First-principles data

According to vdW-DF-cx, sodium calcium lanthanum nitride (Na5Ca2LaN2) [P-3m1, No. 164] has a cell volume per atom of 29 Å3/atom.
According to r2SCAN+rVV10, lithium calcium palladium antimonide (LiCaPdSb) [F-43m, No. 216] has a cell volume per atom of 19 Å3/atom.
According to r2SCAN+rVV10, potassium indium antimonide (K3InSb2) [Ibam, No. 72] has a cell volume per atom of 39 Å3/atom.
At the r²SCAN level, K2ZnSnSe4 [P4/nbm] shows a cell volume per atom of 28 Å3/atom.